Calculated properties

Na2TiSe2S (Pmmn) by DFT-HSE06 => computed E_gap 2.17 eV
W₂B₇ (P6₃/mmc) by DFT-r2SCAN => enthalpy of formation -0.26 eV atom⁻¹